DFT results

We ran vdW-DF2 on ZrCp(NMe2)3 adsorbed on bare θ-TaN(0001), ending in Ta (coverage 1.12 per nm², intact) (remark: partly dissociated, with a bond stretched by over 18%; the surface is metastable, as it has a lower form; at best metastable, as a reacted form is lower in r2SCAN+rVV10) and found that its shortest bond from adsorbate C to surface Ta is 2.15 Å.